First-principles data

r²SCAN run on Pb3SnS3Se (space group Cm, monoclinic), neutral Se_Sn (next to 3 S and 3 Se), 48-atom cell, μ_i = μ_i(pure element) (remark: doubtful: it includes the strain energy of another functional's geometry) finished: formation energy = 1.45 eV
r²SCAN run on HfTi7Al2N6 (space group P3m1, trigonal) finished: E_f = -1.61 eV per atom